| Compound | Space group | Theory | Remark | net magnetic moment μ [μ_B/atom] |
|---|---|---|---|---|
| Zn3Te2I2 | Pmc2_1 | r2SCAN+D4 | - | 0.00 |
| NaPb2SbTe4 | C2/m | r2SCAN+rVV10 | - | 0.00 |
| SrLa2S2F4 | I4/mmm | r2SCAN | - | 0.00 |
| NbON | Pca21 | optB86b-vdW | - | 0.00 |
| SbOBr | P4/nmm | vdW-DF3-opt2 | - | 0.00 |
| NbSBr3 | C2 | r2SCAN+rVV10 | - | 0.00 |
| potassium germanium trichloride | P2_1/m | r2SCAN+rVV10 | - | 0.00 |
| ZrO(SO4) | I-4m2 | r2SCAN | - | 0.00 |
| AgMoO3 | Pm-3m | PBEsol | - | 0.00 |
| ZrCoSi | Pnma | r2SCAN | the magnetic order is undecided | 0.27 |
| KNi2S3 | Cmcm | r2SCAN | - | 0.00 |
| Li2Hg2Al | R-3m | r2SCAN | - | 0.00 |
| RbYS2 | R-3m | r2SCAN+rVV10 | - | 0.00 |
| SrZnBiSb | I4/mmm | r2SCAN+rVV10 | - | 0.00 |
| Ga2Se2S | Cc | r2SCAN+rVV10 | - | 0.00 |
| Li3Lu2Te4 | R-3m | r2SCAN | - | 0.00 |
| PtCdIn | I4/mmm | PBE | - | 0.00 |
| strontium orthoborate | R-3c | r2SCAN | - | 0.00 |
| SrPd9P3Te2 | P6_3/mmc | r2SCAN | - | 0.00 |
| BeB2C2 | Pbcn | r2SCAN | - | 0.00 |
| ordered BCl1.5I1.5 | P-6 | r2SCAN+rVV10 | - | 0.00 |
| CaMgGa | Pnma | r2SCAN | - | 0.00 |
| TmPtOS2Cl | P-3m1 | vdW-DF-cx | 4f moments left out | 0.00 |
| Si(PO4)(OH) | C2/c | r2SCAN+rVV10 | - | 0.00 |
| MgMo3SeS3 | P1 | r2SCAN | - | 0.00 |
| La2AlCl | I4_1/amd | r2SCAN+rVV10 | - | 0.00 |
| CaRh2As2 | I4/mmm | r2SCAN | the magnetic order is undecided | 0.00 |
| LiSr2Pt2 | Immm | r2SCAN | - | 0.00 |
| GaTeCl | Pnnm | r2SCAN | - | 0.00 |
| GaHf2SbTe2 | P-4m2 | r2SCAN+rVV10 | - | 0.00 |
| ScTiGe | P4/nmm | r2SCAN | the magnetic order is undecided | 0.00 |
| HfBe2 | P63/mmc | r2SCAN+rVV10 | - | 0.00 |